DFT results

compound, symmetry, case, functional, remark, result
trigonal C2SiV, P3m1, "neutral antisite Si on the C sublattice (next to 4 V), 32-atom cell", r2SCAN, "doubtful: the average over energy may be far from the value at the Fermi level itself, and can even change the other way", N(E) within ~0.4 eV of E_F 0.381 states/eV per atom
tetragonal Mg2SeTe, P-4m2, "Br atom occupying a Te lattice site, 1 in 8", HSE06, "doubtful: the cells may be in different spin or electronic states, so their differences needn't come from the stated change", computed maximum bandgap in the neighbourhood of the Fermi energy 2.142 eV
NiO, R-3m, "N substituting for O, 1 in 14", PBEsol, -, net spin magnetization integrated over the cell 0.930 μB; highest spin magnetic moment among all atomic sites 1.236 μB
PdNb2O3S3, Cm, -, PBE+D3(BJ), -, avg. interlayer spacing 5.498 Å